DFT results

At the PBEsol ΔSCF on r²SCAN+rVV10 geometries level, a surface Al atom (bonded to 5 O; 2.4 Å below the adsorbate-free surface's top heavy atom) beside intact adsorbed AlCl3 on clean a-Al2O3 slab (at a coverage of 0.90/nm²) (remark: its lab check passed, but had no case like this; one small patch, and a learned potential made the glass; partly dissociated, with a bond stretched by over 18%; a bond of the surface opens) shows a core-level Al 2p3/2 binding-energy shift (relative to the substrate's own line) of 0.44 eV.